Calculated properties

CCHCHC(ads) → 2 CHC(ads) on NiAl(110) with Al/Ni termination by RPBE//rev-vdW-DF2 → forward activation barrier from the adsorbed reactant 1.53 eV
Sb_S defect in a free-standing 2H-WS2 monolayer by rev-vdW-DF2 (remark: a lower bound, as the guest's own compounds aren't counted; not checked against measurements) → formation energy of the neutral defect (W-rich, Sb from solid Sb) 1.50 eV, formation energy of the neutral defect (S-rich, Sb from solid Sb) 2.75 eV